DFT results

We ran r²SCAN+rVV10 on CdSnF6 (#148) and found that its crystal density is 5.05 g/cm^3 and its E_coh is 3.94 eV per atom.
We ran PBEsol on Ca3Al2As4 (#15) and found that its shallow-donor binding energy in the hydrogenic effective-mass approximation is 72.7 meV, its a_B* of a hydrogen-like donor is 5.2 Å and its ε_static (point-charge screening) is 19.0.
When Tl2ZnSnS4 (#121) is calculated with r²SCAN+rVV10, the calculated bandgap energy is 1.0 eV.
We ran band alignment in G0W0 (on r²SCAN's bands) on the (10-14) surface of ScGa(BO3)2 (R-3) and found that its G0W0 ionization potential of the most stable surface is 9.49 eV and its EA (G0W0) is 1.61 eV.
When KRh2B2 (#139) is calculated with r2SCAN, the volume per atom is 18 Å^3/atom.
We ran r2SCAN on Li6Al (#166) and found that its bulk modulus B is 20 GPa.
We ran r²SCAN+rVV10 on Ba2BiNbO6 (#148) and found that its E_f is -2.8 eV per atom.
When MgV2O5 (#63) is calculated with HSE06, the calculated bandgap energy is 3.8 eV.
When Sc2OsPb (#123) is calculated with r2SCAN, the crystal density is 9.75 g/cm^3, the E_coh is 5.27 eV per atom and the D(E_F) is 0.25 per eV per atom.
We ran r2SCAN on BeSnP2 (#122) and found that its ΔE for the lowest-energy site swap of two unlike atoms is 1.11 eV.
We ran r2SCAN on Fe13Pb3 (#221) and found that its volume per atom is 14 Å^3/atom.
We ran HSE06 on Y16CuW7O48 (#1) and found that its calculated bandgap energy is 2.0 eV.
When SrFeTeO6 (#5) is calculated with HSE06, the total magnetic moment per atom is 0.0 μ_B/atom.
We ran r2SCAN on Sc6Ni16Si7 G-phase and found that its E_f is -0.8 eV per atom.
We ran HSE06 on AgSbS (#62) and found that its calculated bandgap energy is 0.8 eV.
When the (001) surface of Y2Cu2Cd (P4/mbm) is calculated with r2SCAN, the surface formation energy is 1.2 J/m².
When Rb16Fe15TiF48 (#139) is calculated with r²SCAN+U, the maximum local moment m_max is 3.47 Bohr magnetons and the saturation magnetization is 0.02 T.
When the (10-11) surface of ZrS (P63/mmc) is calculated with r²SCAN+rVV10, the surface formation energy is 1.6 J/m².
When Zr21Nb7C28O (P1) (no spin) is calculated with r2SCAN, the calculated bandgap energy is 0.0 eV.
We ran r2SCAN on dilute-limit W incorporation in MnFe6Co5 (#65) and found that its enthalpy of solution of W is 0.72 eV, its enthalpy of solution of W at saturation is 0.72 eV and its ΔV_rel(W) is 3.7 Å3.
When the Sc5Pd3 (1 0 3) surface (#123) is calculated with r2SCAN, the surface formation energy is 1.4 J/m².
We ran the study of a defect (r²SCAN, along one configuration coordinate) on an arsenic dopant on a sulfur site in Ag2ZnIn2S5 (#8) and found that its defect luminescence FWHM at 300 K is 0.26 eV and its Huang–Rhys parameter S of the defect center is 10.1.
We ran r2SCAN on the YAgSb2 (1 0 2) surface (#129) and found that its WF is 4.2 eV.
We ran r²SCAN+rVV10 on Ga5As3Te3 (#8) and found that its E_f is -0.4 eV per atom.